cubic yttrium(III) oxide in Ia-3, V_Y center, charge +2, spin 3/2, on the Y site with 6 O at a mean 2.28 Å, about C2 symmetry, nucleus: Y with 6 O at 2.18 to 2.62 Å, 4.75 Å from the atom with the most spin, mean of 2 alike / r²SCAN on HSE06 geometries (remark: the state is in doubt; the ground state is unsure; the isotropic part lacks core polarization) / isotropic HFCC of ⁸⁹Y 0.60 MHz / anisotropic ⁸⁹Y hyperfine parameter b (A∥ = a + 2b) -0.07 MHz